[RPBE//r2SCAN+rVV10] bare Cu(100), reaction HfCp(NMe2)3 → C11H22HfN3* + H* (by C-H scission; HfCp(NMe2)3 = (cyclopentadienyl)tris(dimethylamido)hafnium), 1.01 nm² cell (remark: r2SCAN+rVV10 missed its lab check on barriers; crowded by its periodic images; the adsorbed molecule has a nearly broken bond): reaction barrier from the adsorbed state = 1.47 eV
[r2SCAN+rVV10] distorted bare cubic TaN(100) surface, reaction Hf(NEtMe)4 → C12H31HfN4* + H* (by C-H scission, on the surface's metal atoms; Hf(NEtMe)4 = tetrakis(ethylmethylamido)hafnium), 1.54 nm² cell (remark: this method missed its lab check on barriers; a structure isn't fully relaxed; the ideal slab's distortion is peculiar to this cell): reaction barrier from the adsorbed state = 1.12 eV, energy of the transition state with respect to the separated reactants = -2.75 eV
[RPBE//r2SCAN+rVV10] clean (110) facet of W, reaction C3H4F3S* → C3H4F3* + S* at a full inhibitor layer of CF3C2H4SH (bound by CF3C2H4SH → C3H4SF3* + ½ H2; 6.1 per nm²), 1.48 nm² cell (remark: r2SCAN+rVV10 missed its lab check on layers' densities and losses; the top and products are at different molecules of the layer): activation energy Ea = 0.66 eV
[optB88-vdW//r2SCAN+rVV10] Si(100)-(2×1), with one H on each dimer atom, carrying the product of Si-H* + Ru(EtCp)(dmpd) → Si-Ru(EtCp)* + Hdmpd, reaction Ru(EtCp)* + H2 → RuH* + EtCpH, 1.18 nm² cell (remark: not checked against measurements; the reference surface relaxed to a lower form; the saddle may be that of another motion): reaction barrier from the adsorbed state = 0.45 eV, energy of the transition state with respect to the separated reactants = 0.15 eV, maximum activation energy from any minimum along the reaction path = 1.01 eV
[rev-vdW-DF2//r2SCAN+rVV10] clean (100) surface of TiN, reaction [C4H10Si]H* + MoCl5 → [C4H10Si]MoCl4* + HCl at a full inhibitor layer of butylsilane (bound by SiH3(nBu) → SiC4H11* + ½ H2; 5.6 per nm²), less one molecule per cell,, 1.78 nm² cell (remark: not checked against measurements; a lower path may exist; from a constrained structure, not a true saddle; other bonds change too; the adsorbed precursor is ionized, so this holds only at about one per cell; the true top may be higher): reaction barrier from the adsorbed state = 3.15 eV
[r2SCAN+rVV10] amorphous Si3N4 with 4.3 NH2 and 4.3 NH per 100 Å² of surface, reaction Ru(acac)2(CO)2 → RuC12H14O6* (in which the surface's Si-N bond parts; Ru(acac)2(CO)2 = bis(acetylacetonato)dicarbonylruthenium), 2.33 nm² cell (remark: this method missed its lab check on barriers; its edge-sharing tetrahedra may be unusually reactive; one patch of a glass that a learned potential made; the slab has a lower form): reaction barrier from the adsorbed state = 1.43 eV, energy of the transition state with respect to the separated reactants = 0.40 eV
[rev-vdW-DF2//r2SCAN+rVV10] a-HfO2 slab with 6.7 surface OH per nm², reaction InCp → In* + C5H5* (InCp = (cyclopentadienyl)indium), 1.19 nm² cell (remark: r2SCAN+rVV10 missed its lab check on barriers; one patch of a glass that a learned potential made): reaction barrier from the adsorbed state = 0.65 eV, energy of the transition state with respect to the separated reactants = -0.06 eV
[optB88-vdW//r2SCAN+rVV10] amorphous Al2O3 with 7.2 OH per nm² plus the O-MoOF3* groups left by O-H* + MoOF4 → O-MoOF3* + HF, reaction MoOF3* + H2 → MoHF3(OH)*, 1.11 nm² cell (remark: not checked against measurements; a lower path may exist; one patch of a glass that a learned potential made; the slab has a lower form): reaction barrier from the adsorbed state = 2.18 eV, energy of the transition state with respect to the separated reactants = 2.08 eV
[RPBE//r2SCAN+rVV10] clean (0001) facet of Co, reaction Ru(PhEt)(Et-chd) → Ru(PhEt)* + Et-chd* (Ru(PhEt)(Et-chd) = (1-ethyl-1,4-cyclohexadiene)(ethylbenzene)ruthenium), 1.47 nm² cell (remark: r2SCAN+rVV10 missed its lab check on barriers; from a constrained structure, not a true saddle; the adsorbed molecule has a nearly broken bond): reaction barrier from the adsorbed state = -0.34 eV
[r2SCAN+rVV10] amorphous WO3 with 4.1 OH per nm² (a model of tungsten's native oxide), carrying the product of O-H* + Mo(cht)(CO)3 → O-Mo(CO)3(cht·H)*, reaction Mo(CO)3(cht·H)* + H2 → MoH(CO)3* + cht·H2, 1.46 nm² cell (remark: not checked against measurements; a higher saddle may lie on the way; one patch of a glass that a learned potential made; the precursor's own reaction is doubtful): reaction barrier from the adsorbed state = 1.21 eV, energy of the transition state with respect to the separated reactants = 1.11 eV
[r2SCAN+rVV10] α-cristobalite SiO2(101) with 4.9 Cl per nm², reaction MoOCl4 → MoOCl4(Cl)* (in which the surface's Si-Cl bond parts, with what it took from the surface in brackets), 1.63 nm² cell (remark: this method missed its lab check on barriers): reaction barrier from the adsorbed state = 1.41 eV, energy of the transition state with respect to the separated reactants = 0.92 eV
[r2SCAN+rVV10] amorphous MoO3 with 4.1 OH/nm² (model of the native oxide on Mo), reaction C4H9S* + H2 → BuSH + H* at a full inhibitor layer of butanethiol (bound by BuSH + OH* → C4H9S* + H2O; 4.1 per nm²), 1.46 nm² cell (remark: this method missed its lab check on layers' densities and losses; a lower path may exist; one patch of a glass that a learned potential made): reaction barrier from the adsorbed state = 1.37 eV, energy of the transition state with respect to the separated reactants = 1.30 eV
[rev-vdW-DF2//r2SCAN+rVV10] OH-terminated hexagonal La2O3(0001) at a coverage of 10.0 OH nm⁻², reaction O-H* + Hf(NMe2)4 → O-Hf(NMe2)3* + HNMe2 (Hf(NMe2)4 = tetrakis(dimethylamido)hafnium), 1.20 nm² cell (remark: r2SCAN+rVV10 missed its lab check on barriers; a lower path may exist; includes a rearrangement of the surface; other bonds change too; the slab has a lower form; the surface has many forms, and lower ones may exist): reaction barrier from the adsorbed state = 0.15 eV
[r2SCAN+rVV10] H-terminated Si0.5Ge0.5(100)-(2×1) (one H per dimer atom), reaction Ge-H* + Ru(EtCp)2 → Ge-Ru(EtCp)* + EtCpH (Ru(EtCp)2 = bis(ethylcyclopentadienyl)ruthenium), 1.22 nm² cell (remark: this method missed its lab check on barriers; one random arrangement of the alloy): reaction barrier from the adsorbed state = 1.83 eV, energy of the transition state with respect to the separated reactants = 1.18 eV
[rev-vdW-DF2//r2SCAN+rVV10] non-crystalline RuO2 skin on Ru(0001) carrying 3.8 OH groups per nm² (native oxide of ruthenium, modelled), reaction RuCp2 → C10H9Ru* + H* (by C-H scission; RuCp2 = bis(cyclopentadienyl)ruthenium), 1.57 nm² cell (remark: r2SCAN+rVV10 missed its lab check on barriers; a higher saddle may lie on the way; a lower path may exist; its electronic state is in doubt; one patch of a glass that a learned potential made): reaction barrier from the adsorbed state = 1.91 eV, energy of the transition state with respect to the separated reactants = 1.02 eV
[ωB97M-V//r2SCAN+rVV10] hydroxylated monoclinic ZrO2(-111), with 4.5 bridging OH per nm², carrying the product of Ru(chd)(CO)3 → Ru(chd)(CO)2* + CO, reaction Ru(chd)(CO)2* + H2 → RuH(CO)2(chd·H)*, 1.33 nm² cell (remark: not checked against measurements; other bonds change too; the adsorbed and transition states count from slightly different forms of the surface; the reference surface relaxed to a lower form; the saddle may be that of another motion): reaction barrier from the adsorbed state = 0.82 eV